{"compound": "α-cristobalite SiO2(101) with 4.9 NH2 per nm²", "system": "band of the Hf-N stretch of N bonded to two C and Hf (mixed with the rock of CH3 bonded to C; rock of CH3 bonded to N; the higher in wavenumber of 2 such; 2 modes per cell) at the reacting site after the step N-H* + Hf(NEtMe)4 → N-Hf(NEtMe)3* + HNEtMe, 1.6 nm² cell", "method": "r2SCAN+rVV10", "remark": "one of several forms of this termination; the product may have lower forms", "mean length of the stretching bonds [Å]": 2.063, "Cartesian force constant between the bond's two atoms (along the bond) [eV/Å²]": 15.1, "share of the named motion in the band [%]": 26}